Computed values

[r²SCAN] Mg3In4Al (I4/mmm): heat of formation = -0.05 eV/atom
[r2SCAN+rVV10] AgScTe2 (P-421m): heat of formation = -0.91 eV/atom
[r²SCAN] HfPd5Ge (P4/mmm): heat of formation = -0.74 eV/atom
[r²SCAN] LaPd8 (I4/mmm): heat of formation = -0.35 eV/atom
[r2SCAN+U] MgScVO4 (C2/m): heat of formation = -3.16 eV/atom
[r²SCAN] Hf5VFe4 (P4/mmm): heat of formation = -0.11 eV/atom
[r²SCAN] In2Sn5 (R-3m): heat of formation = 0.18 eV/atom
[r²SCAN] InGa8Al2 (C2/m): heat of formation = 0.11 eV/atom
[r²SCAN] PdSnSb (F-43m): heat of formation = -0.27 eV/atom
[r2SCAN+rVV10] C9H9NO2S (P-1): heat of formation = -0.16 eV/atom
[r²SCAN] BaAlSi (P-6m2): heat of formation = -0.47 eV/atom
[r²SCAN] Ba12SrCa3Ru8O36 (P-3m1): heat of formation = -2.36 eV/atom